Simulation summary

RPA@r2SCAN predicts that NaAgGaAlO4 in I-4 (remark: doubtful: it includes the strain energy of another functional's geometry) has an enthalpy of mixing ΔH_mix from the I-4 end members Ag2GaAlO4 and Na2GaAlO4 of 11.64 meV atom⁻¹.